Relaxed structures from a DFT study of these cases:
- an O vacancy with added 2 H near the interface of monoclinic HfO2(001) on amorphous SiO2
- an O vacancy near the interface of monoclinic HfO2(001) on amorphous SiO2

They can include metastable forms and reference structures, such as a clean host or a free molecule. Learned potentials proposed many of the starting structures, and made any amorphous part.

A periodic cell (H2Hf50O177Si39, charge +3, net moment 1 μB), relaxed in r2SCAN:
268
Lattice="11.4649 0 0 0.1224 11.5557 0 0 0 26.6217" pbc="T T T"
O 10.463 1.843 0.098
O 0.501 4.082 0.061
O 2.852 8.636 0.111
O 7.919 8.825 0.09
O 3.415 11.314 0.078
O 1.16 6.73 0.196
O 6.135 4.168 0.317
O 2.764 2.277 0.534
O 9.622 5.308 0.545
O 0.568 9.309 0.497
O 7.433 0.246 0.643
Hf 5.66 11.415 0.656
Hf 3.442 6.755 0.989
O 5.378 6.97 1.047
Hf 9.999 9.015 0.957
Hf 0.757 2.241 1.205
Hf 7.747 4.49 1.239
Hf 9.125 0.765 1.382
Hf 4.693 3.191 1.356
Hf 2.357 10.115 1.511
Hf 0.109 5.577 1.565
Hf 6.843 8.03 1.624
O 3.534 4.855 1.736
O 1.138 0.306 1.769
O 8.283 2.67 1.819
O 5.859 9.742 1.938
O 10.618 7.357 2.018
O 5.454 1.454 2.381
O 10.118 10.677 2.424
O 7.71 6.161 2.499
O 0.901 3.782 2.553
O 3.292 8.39 2.598
O 10.792 1.751 2.743
O 8.581 8.661 2.747
O 3.816 11.017 2.745
O 6.285 4.003 2.829
O 1.693 6.308 2.789
O 10.317 5.107 3.239
O 8.11 0.514 3.304
O 3.553 2.892 3.255
O 1.24 9.743 3.287
Hf 7.152 2.266 3.644
Hf 0.195 0.006 3.65
Hf 2.604 4.634 3.684
Hf 9.493 6.947 3.701
O 6.031 7.672 3.661
Hf 4.722 9.448 3.709
Hf 3.939 1.099 4.015
Hf 1.758 7.942 4.132
Hf 8.676 10.282 4.116
Hf 10.858 3.341 4.154
Hf 6.348 5.565 4.204
H 6.595 8.193 4.273
O 1.921 0.821 4.394
O 4.339 5.455 4.441
O 8.841 3.026 4.512
O 11.215 7.558 4.574
O 6.629 9.918 4.562
O 5.877 1.29 5.054
O 1.307 3.633 5.107
O 8.237 5.886 5.148
O 10.53 10.529 5.073
O 3.651 8.273 5.165
O 11.137 1.449 5.348
O 4.325 10.776 5.309
O 6.586 3.785 5.392
O 2.069 6.076 5.407
O 8.909 8.354 5.399
O 3.607 2.047 5.916
O 1.362 8.962 5.944
O 10.5 4.356 5.982
O 8.256 11.235 5.984
O 5.985 6.624 6.089
Hf 6.228 11.094 6.225
Hf 1.588 1.744 6.285
Hf 10.848 8.596 6.346
Hf 8.501 4.012 6.357
Hf 3.932 6.358 6.364
Hf 9.912 0.39 6.736
Hf 3.101 9.649 6.743
Hf 5.308 2.772 6.753
Hf 0.784 5.049 6.794
Hf 7.768 7.249 6.824
O 2.184 11.448 7.044
O 8.971 2.197 7.135
O 4.37 4.544 7.134
O 11.316 6.842 7.244
O 6.221 1.057 7.684
O 1.665 3.345 7.718
O 10.914 10.243 7.685
O 8.589 5.619 7.8
O 4.039 7.941 7.773
O 0.116 1.271 7.948
O 4.954 10.433 7.857
O 7.032 3.619 8.009
O 2.45 5.921 8.046
O 9.354 8.184 8.027
O 2.068 9.295 8.528
O 8.858 0.059 8.558
O 4.287 2.432 8.557
O 11.175 4.697 8.639
O 6.751 7.096 8.739
Hf 7.946 1.88 8.928
Hf 1.139 11.125 8.886
Hf 3.314 4.212 9
Hf 5.553 8.693 8.985
H 7.387 10.636 8.97
Hf 10.251 6.485 9.09
Hf 4.719 0.599 9.299
Hf 0.183 2.88 9.396
O 7.379 9.764 9.406
Hf 9.564 9.774 9.381
Hf 7.101 5.186 9.492
Hf 2.47 7.527 9.5
O 2.754 0.226 9.664
O 9.654 2.437 9.875
O 5.096 4.89 9.859
O 0.534 7.084 9.954
O 11.361 10.122 10.235
O 6.626 0.801 10.264
O 2.047 3.153 10.314
O 8.98 5.399 10.438
O 4.43 7.693 10.407
O 0.487 0.977 10.545
O 5.17 10.185 10.508
O 7.349 3.279 10.551
O 2.836 5.582 10.665
O 9.716 7.965 10.682
O 4.355 1.589 11.065
O 8.995 10.871 11.12
O 2.148 8.8 11.15
O 11.265 3.841 11.273
O 6.714 6.016 11.533
Hf 2.333 1.185 11.556
Hf 9.237 3.606 11.635
Hf 7.054 10.506 11.62
Hf 4.706 5.855 11.696
Hf 6.152 2.182 11.833
Hf 0.149 8.231 11.767
Hf 3.9 9.427 11.95
Hf 10.769 11.529 11.864
O 7.386 8.663 12.012
Hf 1.562 4.562 12.085
Hf 8.405 6.998 12.343
O 3.086 11.117 12.342
O 5.007 3.817 12.513
O 1.479 6.845 12.617
O 10.983 9.815 12.717
O 9.659 1.646 12.806
O 7.258 0.643 12.889
O 2.555 2.849 12.861
O 4.038 7.644 13.014
O 0.749 0.629 13.116
O 7.624 3.044 13.072
O 9.323 4.939 13.109
O 10.479 7.042 13.125
O 5.517 10.482 13.107
O 3.283 5.348 13.318
O 4.798 1.551 13.606
Si 4.004 3.051 13.588
Si 2.732 6.852 13.644
Si 8.279 1.687 13.693
O 0.445 4.745 13.665
Si 10.574 5.577 13.955
Si 5.064 0.011 14.285
O 8.047 7.059 14.279
O 1.624 9.813 14.253
Si 0.888 11.296 14.472
O 10.832 11.073 15.031
O 3.878 3.458 15.09
O 2.312 7.408 15.098
O 3.969 10.951 15.098
O 8.234 1.663 15.304
O 6.178 0.246 15.404
O 10.393 5.426 15.542
Si 1.599 8.803 15.55
O 8.947 9.202 15.472
O 1.602 0.438 15.68
Si 8.216 7.756 15.729
O 11.497 8.662 15.896
Si 10.346 9.824 15.976
Si 6.91 1.389 16.277
Si 2.939 11.116 16.33
O 6.021 2.748 16.422
O 6.754 7.912 16.365
Si 4.621 3.584 16.518
O 4.78 5.171 16.744
O 2.407 9.615 16.705
O 9.041 6.991 16.92
Si 10.247 5.925 17.082
O 10.22 10.36 17.47
O 3.474 0.336 17.563
O 3.565 2.984 17.563
O 0.155 6.631 17.564
O 4.571 7.72 17.623
O 7.201 0.792 17.739
Si 6.077 8.333 17.764
Si 4.199 6.16 17.905
O 6.311 9.919 17.863
O 2.617 6 18.076
O 9.986 4.763 18.217
Si 3.103 1.69 18.398
O 1.522 1.675 18.684
Si 7.029 11.075 18.742
Si 1.216 6.393 18.76
O 6.661 7.689 19.149
Si 10.067 10.589 19.055
O 4.972 5.668 19.236
O 10.743 0.374 19.444
O 8.472 10.67 19.373
O 1.386 7.732 19.632
O 3.989 1.72 19.727
Si 10.71 4.407 19.666
O 0.655 5.204 19.697
Si 0.386 1.478 19.831
O 11.021 2.852 19.922
O 10.769 9.368 19.862
O 5.946 11.359 19.904
Si 6.144 6.436 20.034
O 7.385 5.461 20.323
Si 0.742 8.931 20.474
O 1.817 10.155 20.46
Si 4.824 0.769 20.72
O 9.806 4.861 20.934
O 1.175 1.036 21.204
Si 8.336 5.012 21.548
O 5.466 6.82 21.473
O 3.67 0 21.599
O 5.85 1.691 21.55
Si 2.183 11.269 21.593
O 5.206 4.182 21.979
O 0.529 8.502 22.034
O 7.748 3.601 22.155
Si 6.25 3.002 22.37
Si 5.029 5.692 22.545
O 8.311 6.181 22.708
O 1.679 10.64 23.035
O 3.549 5.825 23.13
Si 0.731 9.345 23.39
O 5.994 5.808 23.849
O 6.056 2.505 23.92
Si 7.38 6.586 23.977
O 10.763 9.793 23.991
O 7.093 8.155 24.244
O 10.107 0.702 24.33
O 11.247 2.991 24.407
O 1.715 4.731 24.423
O 8.254 10.424 24.505
O 3.516 1.439 24.589
Si 3.241 5.194 24.59
O 1.333 8.404 24.576
O 10.682 5.495 24.766
Si 9.789 10.767 24.797
Si 4.799 2.436 24.896
O 4.12 3.888 25.015
Si 0.324 4.368 25.06
Si 11.071 1.621 25.19
O 8.107 6.037 25.339
Si 7.249 9.405 25.258
O 1.1 1.083 25.692
O 3.509 6.243 25.747
O 5.918 10.168 25.741
Si 9.656 6.209 25.774
Si 2.737 1.094 25.965
O 10.127 7.715 26.023
Si 1.365 8.213 26.163
O 5.206 1.813 26.375
O 9.939 10.773 26.434

A periodic cell (H2Hf50O177Si39, charge +4), relaxed in r2SCAN:
268
Lattice="11.4649 0 0 0.1224 11.5557 0 0 0 26.6217" pbc="T T T"
O 10.456 1.845 0.092
O 0.503 4.081 0.053
O 2.854 8.643 0.106
O 7.936 8.834 0.103
O 3.408 11.317 0.072
O 1.171 6.735 0.196
O 6.131 4.174 0.31
O 2.763 2.279 0.528
O 9.633 5.308 0.549
O 0.57 9.312 0.49
O 7.429 0.262 0.638
Hf 5.657 11.424 0.659
Hf 10.006 9.017 0.946
Hf 3.463 6.766 0.956
O 5.395 6.999 1.012
Hf 0.755 2.242 1.191
Hf 7.749 4.499 1.218
Hf 4.681 3.2 1.332
Hf 9.127 0.758 1.369
Hf 2.355 10.121 1.5
Hf 0.122 5.575 1.551
Hf 6.855 8.04 1.628
O 3.546 4.88 1.739
O 1.132 0.306 1.767
O 8.281 2.672 1.813
O 10.627 7.357 2.016
O 5.912 9.772 1.99
O 5.451 1.473 2.371
O 10.113 10.679 2.429
O 0.91 3.782 2.547
O 7.718 6.164 2.497
O 3.301 8.398 2.601
O 10.788 1.752 2.738
O 3.827 11.024 2.72
O 6.29 4.019 2.82
O 1.686 6.313 2.802
O 8.589 8.657 2.765
O 3.545 2.906 3.236
O 10.326 5.101 3.237
O 8.079 0.49 3.312
O 1.245 9.746 3.288
Hf 0.187 0.003 3.64
Hf 7.158 2.275 3.604
O 6.011 7.657 3.64
Hf 2.61 4.648 3.679
Hf 9.516 6.94 3.683
Hf 4.723 9.454 3.702
Hf 3.919 1.114 3.988
Hf 10.873 3.337 4.142
Hf 1.77 7.947 4.128
Hf 8.667 10.268 4.123
Hf 6.354 5.566 4.19
H 6.554 8.16 4.288
O 1.916 0.83 4.386
O 8.848 3.004 4.504
O 4.356 5.447 4.467
O 11.23 7.56 4.574
O 6.624 9.83 4.68
O 5.867 1.324 5.032
O 1.314 3.637 5.104
O 8.258 5.851 5.146
O 10.512 10.52 5.073
O 3.669 8.28 5.18
O 11.14 1.437 5.348
O 4.311 10.807 5.282
O 6.59 3.797 5.394
O 2.087 6.083 5.421
O 8.922 8.322 5.413
O 3.611 2.064 5.907
O 1.379 8.968 5.949
O 10.508 4.335 5.984
O 8.239 11.206 6.014
O 6.019 6.709 6.083
Hf 6.209 11.201 6.166
Hf 1.593 1.741 6.281
Hf 8.514 3.958 6.341
Hf 10.87 8.588 6.345
Hf 3.945 6.372 6.368
Hf 9.921 0.373 6.739
Hf 3.121 9.648 6.747
Hf 5.296 2.808 6.759
Hf 0.791 5.043 6.791
Hf 7.861 7.136 6.791
O 8.964 2.165 7.134
O 2.221 11.452 7.057
O 4.396 4.577 7.162
O 11.314 6.834 7.247
O 6.199 1.077 7.688
O 1.67 3.342 7.716
O 10.919 10.227 7.685
O 8.62 5.572 7.784
O 4.057 7.928 7.807
O 5.082 10.327 7.792
O 0.121 1.258 7.941
O 7.037 3.614 8.015
O 9.341 8.161 8.02
O 2.445 5.922 8.058
O 2.085 9.288 8.531
O 8.874 0.058 8.567
O 4.273 2.439 8.558
O 11.188 4.695 8.645
O 6.759 7.12 8.672
Hf 7.948 1.869 8.936
H 7.339 10.633 8.905
Hf 1.14 11.116 8.889
Hf 3.303 4.218 9.015
Hf 10.261 6.473 9.104
Hf 5.521 8.65 9.074
Hf 4.713 0.611 9.306
O 7.362 9.737 9.28
Hf 0.182 2.873 9.398
Hf 9.552 9.761 9.379
Hf 7.084 5.176 9.501
Hf 2.454 7.52 9.522
O 2.763 0.203 9.668
O 9.65 2.436 9.874
O 5.09 4.892 9.874
O 0.532 7.079 9.969
O 11.353 10.118 10.231
O 6.624 0.785 10.266
O 2.042 3.147 10.318
O 8.97 5.39 10.419
O 0.489 0.967 10.534
O 4.415 7.685 10.456
O 5.159 10.182 10.518
O 7.34 3.276 10.553
O 2.836 5.576 10.684
O 9.716 7.958 10.683
O 4.358 1.593 11.051
O 8.974 10.846 11.105
O 2.143 8.802 11.167
O 11.258 3.834 11.273
O 6.707 6.004 11.528
Hf 2.325 1.18 11.559
Hf 9.233 3.604 11.641
Hf 7.038 10.51 11.621
Hf 4.697 5.832 11.735
Hf 6.152 2.178 11.848
Hf 0.142 8.23 11.787
O 7.337 8.643 11.921
Hf 10.755 11.525 11.856
Hf 3.891 9.423 11.991
Hf 1.55 4.555 12.106
Hf 8.395 7.008 12.344
O 3.105 11.127 12.356
O 5 3.806 12.532
O 1.472 6.834 12.626
O 10.953 9.816 12.714
O 9.655 1.644 12.799
O 7.262 0.639 12.889
O 2.55 2.837 12.863
O 4.027 7.628 13.039
O 0.749 0.613 13.089
O 7.625 3.039 13.076
O 9.298 4.961 13.097
O 10.472 7.047 13.129
O 5.532 10.469 13.119
O 3.267 5.334 13.341
O 4.794 1.532 13.599
Si 3.995 3.028 13.606
Si 8.281 1.682 13.703
O 0.414 4.735 13.665
Si 2.717 6.841 13.668
Si 10.552 5.582 13.962
O 1.615 9.799 14.238
Si 5.069 -0.001 14.3
O 8.042 7.116 14.266
Si 0.894 11.292 14.459
O 10.837 11.091 15.017
O 3.86 3.423 15.107
O 2.285 7.402 15.113
O 3.98 10.913 15.099
O 8.236 1.662 15.31
O 6.18 0.255 15.41
O 10.367 5.429 15.543
O 8.933 9.248 15.476
O 1.626 0.444 15.643
Si 1.579 8.805 15.555
Si 8.215 7.794 15.733
O 11.475 8.679 15.89
Si 10.339 9.856 15.979
Si 6.909 1.399 16.29
Si 2.943 11.115 16.325
O 6.024 2.76 16.418
O 6.751 7.923 16.362
Si 4.618 3.586 16.529
O 4.765 5.178 16.721
O 2.385 9.625 16.703
O 9.057 7.03 16.908
Si 10.248 5.947 17.086
O 3.481 0.348 17.544
O 0.172 6.637 17.543
O 10.232 10.407 17.467
O 3.574 2.994 17.588
O 4.571 7.726 17.618
O 7.191 0.802 17.752
Si 6.075 8.343 17.765
Si 4.205 6.163 17.898
O 6.306 9.93 17.858
O 2.626 6.004 18.084
O 9.98 4.797 18.227
Si 3.104 1.688 18.403
O 1.522 1.661 18.679
Si 7.024 11.077 18.749
Si 1.223 6.41 18.755
O 6.665 7.699 19.145
Si 10.067 10.608 19.059
O 5 5.662 19.213
O 8.471 10.672 19.368
O 10.733 0.393 19.469
O 1.392 7.756 19.615
O 3.986 1.703 19.733
Si 10.714 4.428 19.67
O 0.653 5.233 19.7
Si 0.388 1.491 19.836
O 10.771 9.379 19.848
O 11.037 2.873 19.907
O 5.944 11.346 19.915
Si 6.154 6.44 20.027
O 7.399 5.475 20.33
Si 0.744 8.947 20.465
O 1.814 10.174 20.462
Si 4.824 0.76 20.731
O 9.816 4.866 20.948
O 1.181 1.056 21.209
O 5.462 6.819 21.461
O 3.67 0.002 21.618
O 5.855 1.686 21.552
Si 8.344 5.015 21.555
Si 2.18 11.283 21.599
O 5.214 4.179 21.97
O 0.525 8.513 22.025
O 7.754 3.601 22.154
Si 6.257 3 22.362
Si 5.031 5.689 22.531
O 8.315 6.174 22.727
O 1.664 10.654 23.039
O 3.548 5.811 23.114
Si 0.724 9.351 23.382
O 5.985 5.811 23.847
O 6.058 2.51 23.917
Si 7.375 6.577 23.987
O 10.755 9.787 23.998
O 10.1 0.701 24.326
O 7.098 8.146 24.266
O 11.243 2.992 24.399
O 1.714 4.732 24.418
O 8.243 10.43 24.517
O 3.513 1.439 24.579
Si 3.242 5.188 24.573
O 1.331 8.407 24.568
O 10.679 5.495 24.763
Si 9.781 10.768 24.792
Si 4.798 2.434 24.884
O 4.114 3.883 25.027
Si 0.322 4.367 25.047
Si 11.065 1.622 25.18
Si 7.249 9.4 25.269
O 8.099 6.026 25.358
O 1.095 1.091 25.695
O 3.514 6.244 25.727
Si 9.655 6.205 25.772
O 5.916 10.146 25.775
Si 2.734 1.096 25.952
O 10.13 7.71 26.026
Si 1.368 8.216 26.151
O 5.202 1.81 26.368
O 9.937 10.779 26.436

A periodic cell (H2Hf50O177Si39, charge +2), relaxed in r2SCAN:
268
Lattice="11.4649 0 0 0.1224 11.5557 0 0 0 26.6217" pbc="T T T"
O 10.478 1.839 0.1
O 0.505 4.082 0.065
O 2.857 8.631 0.117
O 7.913 8.819 0.084
O 3.427 11.311 0.086
O 1.157 6.727 0.192
O 6.138 4.166 0.317
O 2.768 2.276 0.53
O 9.621 5.309 0.54
O 0.572 9.308 0.503
O 7.443 0.234 0.639
Hf 5.668 11.413 0.665
Hf 3.433 6.746 1.014
Hf 10 9.015 0.966
O 5.37 6.956 1.071
Hf 0.765 2.237 1.215
Hf 7.748 4.484 1.247
Hf 9.126 0.773 1.389
Hf 4.705 3.182 1.369
Hf 2.368 10.109 1.525
Hf 0.106 5.576 1.573
Hf 6.839 8.026 1.625
O 3.532 4.837 1.733
O 1.152 0.305 1.771
O 8.294 2.67 1.807
O 5.837 9.727 1.915
O 10.618 7.356 2.014
O 5.457 1.436 2.368
O 10.124 10.676 2.417
O 7.708 6.16 2.494
O 0.9 3.78 2.555
O 3.292 8.383 2.599
O 10.8 1.747 2.744
O 8.581 8.663 2.735
O 6.286 3.99 2.83
O 1.703 6.302 2.778
O 3.816 11.006 2.77
O 10.316 5.109 3.236
O 8.131 0.53 3.296
O 3.561 2.878 3.263
O 1.239 9.736 3.283
Hf 0.205 0.005 3.658
Hf 7.145 2.259 3.672
Hf 2.606 4.62 3.688
Hf 9.479 6.949 3.71
O 6.05 7.681 3.675
Hf 4.729 9.442 3.727
Hf 3.966 1.088 4.041
Hf 1.754 7.934 4.136
Hf 8.681 10.294 4.111
Hf 10.849 3.342 4.16
Hf 6.351 5.561 4.212
H 6.623 8.207 4.273
O 1.927 0.805 4.403
O 4.334 5.461 4.421
O 8.838 3.036 4.514
O 6.639 9.967 4.5
O 11.209 7.55 4.572
O 5.869 1.321 5.044
O 1.304 3.627 5.106
O 8.234 5.899 5.134
O 10.543 10.533 5.069
O 3.639 8.263 5.157
O 11.134 1.454 5.345
O 4.353 10.748 5.34
O 6.59 3.794 5.395
O 2.063 6.066 5.398
O 8.905 8.373 5.388
O 3.594 2.034 5.925
O 1.352 8.955 5.938
O 10.498 4.365 5.978
O 8.268 11.25 5.965
O 5.975 6.574 6.091
Hf 1.584 1.737 6.286
Hf 10.836 8.597 6.344
Hf 6.266 10.923 6.307
Hf 8.491 4.05 6.365
Hf 3.932 6.341 6.362
Hf 9.903 0.399 6.731
Hf 5.324 2.725 6.733
Hf 3.093 9.641 6.743
Hf 0.782 5.047 6.792
Hf 7.7 7.348 6.844
O 2.156 11.437 7.037
O 8.972 2.213 7.134
O 4.353 4.512 7.107
O 11.317 6.841 7.239
O 6.226 1.01 7.678
O 1.658 3.34 7.718
O 10.905 10.249 7.681
O 8.566 5.64 7.81
O 4.007 7.932 7.767
O 4.846 10.476 7.905
O 0.109 1.273 7.952
O 7.022 3.61 8.002
O 2.449 5.907 8.037
O 9.363 8.191 8.028
O 4.299 2.422 8.55
O 2.045 9.293 8.524
O 8.848 0.059 8.555
O 11.163 4.694 8.633
O 6.74 7.099 8.757
Hf 7.938 1.882 8.918
Hf 5.574 8.736 8.914
Hf 1.136 11.124 8.884
Hf 3.323 4.199 8.98
H 7.404 10.621 9.009
Hf 10.243 6.488 9.076
Hf 4.719 0.594 9.298
Hf 0.179 2.88 9.39
Hf 9.562 9.78 9.377
Hf 7.107 5.198 9.471
Hf 2.482 7.525 9.483
O 7.391 9.77 9.489
O 2.74 0.242 9.665
O 5.098 4.895 9.839
O 9.649 2.437 9.875
O 0.531 7.086 9.942
O 11.357 10.122 10.236
O 6.625 0.813 10.267
O 2.045 3.152 10.308
O 8.982 5.406 10.447
O 4.425 7.69 10.393
O 7.349 3.288 10.545
O 5.178 10.195 10.507
O 0.479 0.981 10.552
O 2.83 5.577 10.647
O 9.709 7.968 10.681
O 4.349 1.594 11.074
O 2.144 8.806 11.134
O 9.002 10.889 11.132
O 11.265 3.847 11.269
O 6.715 6.032 11.527
Hf 2.332 1.188 11.552
Hf 9.234 3.613 11.623
Hf 7.059 10.505 11.629
Hf 4.706 5.885 11.659
Hf 0.15 8.236 11.746
Hf 6.15 2.192 11.82
Hf 3.899 9.429 11.92
Hf 10.771 11.532 11.866
Hf 1.567 4.566 12.064
O 7.418 8.681 12.079
Hf 8.411 6.997 12.335
O 3.073 11.114 12.337
O 5.01 3.827 12.498
O 1.48 6.858 12.604
O 11.002 9.817 12.718
O 9.659 1.649 12.811
O 7.25 0.651 12.892
O 2.553 2.86 12.857
O 4.038 7.666 13.01
O 0.745 0.642 13.134
O 7.622 3.053 13.066
O 9.337 4.929 13.114
O 10.483 7.043 13.12
O 5.504 10.489 13.106
O 3.291 5.363 13.296
O 4.794 1.564 13.612
Si 4.006 3.068 13.571
Si 2.735 6.863 13.625
Si 8.275 1.696 13.684
O 0.465 4.755 13.661
Si 10.588 5.578 13.944
Si 5.055 0.022 14.275
O 8.056 7.03 14.287
O 1.624 9.822 14.263
Si 0.88 11.298 14.478
O 10.823 11.065 15.039
O 3.886 3.484 15.075
O 2.314 7.407 15.088
O 3.959 10.973 15.099
O 8.227 1.67 15.299
O 6.17 0.244 15.402
O 10.412 5.428 15.538
Si 1.604 8.8 15.545
O 8.95 9.184 15.483
O 1.583 0.432 15.703
Si 8.217 7.736 15.726
O 11.504 8.656 15.903
Si 10.348 9.812 15.977
Si 6.905 1.388 16.266
Si 2.932 11.113 16.331
O 6.014 2.744 16.426
O 6.757 7.901 16.369
Si 4.616 3.584 16.506
O 2.416 9.606 16.706
O 4.782 5.167 16.756
O 9.036 6.972 16.926
Si 10.251 5.916 17.075
O 3.551 2.977 17.541
O 10.222 10.347 17.475
O 3.464 0.325 17.573
O 0.15 6.631 17.573
O 4.571 7.719 17.625
O 7.205 0.79 17.73
Si 6.079 8.329 17.762
Si 4.197 6.159 17.908
O 6.313 9.915 17.863
O 2.614 6 18.078
O 9.996 4.749 18.21
Si 3.098 1.69 18.39
O 1.518 1.68 18.685
Si 7.03 11.077 18.734
Si 1.214 6.393 18.763
Si 10.067 10.585 19.056
O 4.962 5.673 19.246
O 6.657 7.689 19.153
O 10.742 0.373 19.443
O 8.471 10.672 19.372
O 1.385 7.73 19.636
O 3.988 1.732 19.717
Si 10.71 4.403 19.663
O 0.655 5.201 19.701
Si 0.384 1.476 19.832
O 11.019 2.849 19.928
O 10.768 9.369 19.873
O 5.946 11.368 19.893
Si 6.138 6.438 20.039
O 7.378 5.458 20.317
Si 0.744 8.931 20.48
O 1.818 10.155 20.457
Si 4.824 0.78 20.709
O 9.8 4.862 20.925
O 1.175 1.033 21.203
O 5.85 1.703 21.537
Si 8.331 5.016 21.544
O 5.466 6.825 21.478
O 3.673 0.006 21.586
Si 2.187 11.268 21.591
O 5.202 4.189 21.982
O 0.541 8.499 22.038
O 7.744 3.606 22.153
Si 6.245 3.008 22.372
Si 5.029 5.698 22.554
O 8.309 6.191 22.694
O 1.69 10.638 23.031
O 3.552 5.84 23.14
Si 0.739 9.345 23.396
O 6.003 5.81 23.849
O 6.056 2.499 23.915
Si 7.387 6.596 23.973
O 10.768 9.799 23.977
O 7.093 8.163 24.233
O 10.115 0.702 24.331
O 11.262 2.986 24.411
O 1.717 4.736 24.423
O 8.263 10.422 24.498
O 3.521 1.434 24.592
Si 3.242 5.199 24.601
O 1.339 8.41 24.582
O 10.685 5.49 24.765
Si 9.795 10.767 24.798
Si 4.801 2.434 24.899
O 4.125 3.888 24.994
Si 0.329 4.367 25.068
Si 11.084 1.615 25.195
O 8.117 6.044 25.325
Si 7.25 9.411 25.257
O 1.111 1.065 25.684
O 5.922 10.18 25.725
O 3.512 6.238 25.761
Si 9.663 6.213 25.775
Si 2.745 1.087 25.971
O 10.131 7.72 26.016
Si 1.369 8.213 26.172
O 5.213 1.815 26.373
O 9.948 10.766 26.429
